InGaZnO4 in the amorphous state, O atom (bonded to 1 In, 1 Ga and 2 Zn; 3.52 Å from the defect) at interstitial H (charge -1; as a hydroxyl; nearest metals Ga at 2.4 Å, In at 2.6 Å, Ga at 2.7 Å, Zn at 2.8 Å and In at 3.3 Å) | LAK on r2SCAN geometries (remark: such values missed their lab check; a learned potential made the glass; it may ionize in a larger cell; metals trap two of the electrons, and in HSE06 such forms are almost never as stable as charge +1) | ¹⁷O quadrupolar coupling constant C_Q -1.97 MHz